formula & symmetry & theory & remark & lowest plasmon excitation energy (polarization-averaged or polarized along the best-conducting direction) [eV] \\
\hline
ZrIr3Si2 & C2/m, No. 12 & r²SCAN+rVV10, for the best-conducting or the mean polarisation & above a zero of ε1 at 0.56 eV that is too damped to count & 22.24 \\